Computed values

compound	symmetry	functional	theoretical least direct gap [eV]
CsNaSiF6	P312	DFT (r2SCAN)	7.49
RbCo2PdBr8	P-1	hybrid DFT (HSE06)	1.15